Computed values

We ran PBE on a neutral C interstitial in RuCuAl4 (P4/mmm) (24-atom cell) and found that its density of electronic states g(E) within roughly 0.4 eV on either side of the Fermi level is 0.337 states/eV per atom.
When triclinic HfWSe4 (P1, no. 1) is calculated with r2SCAN+D3(BJ), the density of electronic states g(E) within roughly 0.4 eV on either side of the Fermi level is 0.467 states/eV per atom.